Computed values

Compound  Space group  Case  Theory  Remark  Result  lab value
ordered Cs$_{0.5}$Rb$_{0.5}$Na$_{2}$As$_{0.5}$P$_{0.5}$  C2  -  M06-SX  doubtful: it includes the strain energy of another functional's geometry  ΔH$_{mix}$ relative to CsRbNa$_{4}$As$_{2}$ (Pmm2) and CsRbNa$_{4}$P$_{2}$ (Pmm2) -0.028 meV per atom  -
PtNb$_{2}$S$_{6}$  -  2D sheet  GGA-PBEsol  -  WF 5.55 eV  -
Mg5Se4Te  I-4m2  (100) surface, 6.4 Å film  WC  doubtful: it includes the strain energy of another functional's geometry  surface formation energy 0.54 J m-2  -
In6AlP5Sb2  R3m  neutral Sb vacancy (next to 1 Al and 3 In), 42-atom cell, from the pure elements  r2SCAN+D3(BJ)  doubtful  formation energy E$_{f}$ 1.72 eV  -
Nb4O5  P42/nmc  (001) surface, 7.2 Å film  BLYP  -  DOS within ~0.2 eV of E$_{F}$ 0.279 states/eV per atom  -
Ni$_{6}$In$_{2}$C (111) surface  Fm$\bar{3}$m  8.6 Å slab  HSE  -  computed energy band gap 0.00 eV  -
BaZnGa  P63/mmc  -  GGA-PBEsol  -  bulk modulus B 38 GPa  -
γ-InSe  R3m  Al substituting for In (site 2 of 2), 7.14% Al  HSE06+D3  -  computed largest gap near E$_{F}$ 1.329 eV; computed HOMO-LUMO gap 1.329 eV  undoped InSe (rhombohedral, R3m): band gap = 1.32 eV (indirect)